Within DFT (r2SCAN), IrAl (CsCl prototype), Σ5 (310)[001] symmetric tilt GB, S on Ir site (one solute atom per 0.85 nm²) (remark: not checked against measurements; the solute relaxes over 1 Å off that site) is found to have a segregation energy at the most stable site, relative to a substitutional site in bulk IrAl (negative = favorable segregation) of -1.89 eV.